Calculated properties

- MgZn4Se5 (space group I-4, tetragonal), (310) facet: DFT (r2SCAN) surface energy 0.54 J/m2